Computed values

Calculations on monoclinic YNaO2 (space group C2/c) with DFT-r2SCAN yield an electron effective mass along a direction 7° from the reciprocal axis c* of 0.74 m₀, an effective mass of electrons along the crystallographic b axis of 0.89 m₀ and an electron effective mass m_e* at 7° from a of 0.92 m₀.